Calculated properties

Within unimolecular rate theory on ωB97M(2)//PBE0-D3(BJ), gaseous CF2C(OH)CHC(CF3)OH (p = 10 Pa, p(N<sub>2</sub>) = 100 Pa) (remark: the same calculation in ωB97M-V missed its lab check on main-group rates; faster routes may be missing) is found to have a decadic logarithm of the overall unimolecular decomposition rate by single-step reactions, in s⁻¹, at 100 °C of -12.8, a decadic logarithm of the overall unimolecular decomposition rate by single-step reactions, in s⁻¹, at 200 °C of -7.2, a decadic logarithm of the overall unimolecular decomposition rate by single-step reactions, in s⁻¹, at 300 °C of -3.6, a decadic logarithm of the overall unimolecular decomposition rate by single-step reactions, in s⁻¹, at 400 °C of -1.0 and a temperature at which the overall one-step unimolecular dissociation rate reaches 0.01 s⁻¹ of 360 °C.